At the r²SCAN level, LiBeVO4 [I-4, #82] shows a net magnetic moment of 0.00 μB per atom.

According to r2SCAN+rVV10, SrPmCdF7 [P-1, #2] (remark: 4f moments left out) has a net magnetic moment of 0.00 μB per atom.

At the r²SCAN level, LiSc2Te4 [R-3m] shows a net magnetic moment of 0.00 μB per atom.

At the r²SCAN level, BaIrGe3 [Cmmm, #65] shows a net magnetic moment of 0.00 μB per atom.